Simulation summary

r2SCAN+rVV10 predicts that Br2ClLa (space group No. 11) has an electron density of states mass of 27 m_e, an effective density of conduction states at 300 K of 3.6e+21 per cm³, a distance to the next conduction band of 0.00 eV, a hole mass of 1.8 m_e, a hole density of states mass of 2.6 m_e and an effective density of valence states at 300 K of 1.1e+20 per cm³.
r2SCAN meta-GGA predicts that Sr4Cu2O7 (space group P21/c) has an electron density of states mass of 5.9 m_e, an effective density of conduction states at 300 K of 3.6e+20 per cm³, a distance to the next conduction band of 0.00 eV, a hole mass of 1.9 m_e, a hole density of states mass of 2.6 m_e and an effective density of valence states at 300 K of 1.1e+20 per cm³.
r2SCAN+U gives CdF8Mn2Pb (space group No. 65) an electron density of states mass of 0.78 m_e, an effective density of conduction states at 300 K of 1.7e+19 per cm³, a distance to the next conduction band of its spin of 1.42 eV, a hole mass of 5.9 m_e, a hole density of states mass of 11 m_e and an effective density of valence states at 300 K of 8.9e+20 per cm³.
r2SCAN+U gives BrF2MnNa (space group No. 11) an electron density of states mass of 0.42 m_e, an effective density of conduction states at 300 K of 6.9e+18 per cm³, a distance to the next conduction band of its spin of 1.17 eV, a hole mass of 16 m_e, a hole density of states mass of 14 m_e and an effective density of valence states at 300 K of 1.4e+21 per cm³.
r2SCAN+rVV10 predicts that C8H9NO6 (space group Pc) has an electron density of states mass of 3.4 m_e, an effective density of conduction states at 300 K of 1.5e+20 per cm³, a distance to the next conduction band of 0.00 eV, a hole mass of 3.9 m_e, a hole density of states mass of 5.5 m_e and an effective density of valence states at 300 K of 3.2e+20 per cm³.
r2SCAN meta-GGA predicts that Cd(BH4)2 (space group P42nm) has an electron density of states mass of 0.43 m_e, an effective density of conduction states at 300 K of 7e+18 per cm³, a distance to the next conduction band of 1.30 eV, a hole mass of 1.7 m_e, a hole density of states mass of 3.2 m_e and an effective density of valence states at 300 K of 1.4e+20 per cm³.
r2SCAN+U predicts that Cr2O9Sr3Ti (space group No. 5) has an electron density of states mass of 18 m_e, an effective density of conduction states at 300 K of 1.9e+21 per cm³, a distance to the next conduction band of its spin of 0.00 eV, a hole mass of 4.2 m_e, a hole density of states mass of 8.0 m_e and an effective density of valence states at 300 K of 5.7e+20 per cm³.
r2SCAN meta-GGA predicts that O6PuRa2Sc (space group No. 225) has an electron density of states mass of 19 m_e, an effective density of conduction states at 300 K of 2.1e+21 per cm³, a distance to the next conduction band of its spin of 0.59 eV, a hole mass of 7.5 m_e, a hole density of states mass of 9.0 m_e and an effective density of valence states at 300 K of 6.8e+20 per cm³.
r2SCAN+rVV10 predicts that C28H26N4O10S2 (space group P-1) has an electron density of states mass of 7.2 m_e, an effective density of conduction states at 300 K of 4.9e+20 per cm³, a distance to the next conduction band of 0.77 eV, a hole mass of 5.7 m_e, a hole density of states mass of 4.3 m_e and an effective density of valence states at 300 K of 2.2e+20 per cm³.
r2SCAN+rVV10 predicts that CsCl-type IRb (space group No. 221) has an electron density of states mass of 0.29 m_e, an effective density of conduction states at 300 K of 4e+18 per cm³, a distance to the next conduction band of 0.73 eV, a hole mass of 0.94 m_e, a hole density of states mass of 3.1 m_e and an effective density of valence states at 300 K of 1.3e+20 per cm³.
r2SCAN meta-GGA predicts that ordered Mg0.75Zn0.25O (space group No. 65) has an electron density of states mass of 0.33 m_e, an effective density of conduction states at 300 K of 4.8e+18 per cm³, a distance to the next conduction band of 3.59 eV, a hole mass of 3.4 m_e, a hole density of states mass of 18 m_e and an effective density of valence states at 300 K of 1.9e+21 per cm³.
r2SCAN+U+rVV10 gives Cl5K2OW (space group No. 107) an electron density of states mass of 4.2 m_e, an effective density of conduction states at 300 K of 2.2e+20 per cm³, a distance to the next conduction band of its spin of 0.03 eV, a hole mass of 7.9 m_e, a hole density of states mass of 8.5 m_e and an effective density of valence states at 300 K of 6.2e+20 per cm³.